MnAl in Pm-3m
functional: HSE06
electronic DOS in a window of about ±0.2 eV centered on the Fermi energy: 0.297 states/eV per atom
spin polarization around the Fermi energy: -44.00 %
largest on-site spin moment: 3.738 μ_B
expt.: MnAl (τ, P4/mmm): ordered moment 1.94 μB (for Mn)

Co₂MnGa in P4/mmm, ordered, space group P4/mmm, 67% unlike pairs
functional: SOGGA
remark: doubtful: the result may owe much to the strain of another method's geometry
electronic DOS in a window of about ±0.4 eV centered on the Fermi energy: 0.751 states/eV per atom

Pd₆Te in R3̄m
functional: rev-vdW-DF2
remark: doubtful: it includes the strain energy of another functional's geometry
formation energy: -0.1 eV per atom

rock-salt YAs in Fm3̄m, in the unit cell of NpAs
functional: GGA-PBEsol
electronic DOS in a window of about ±0.2 eV centered on the Fermi energy: 0.118 states/eV per atom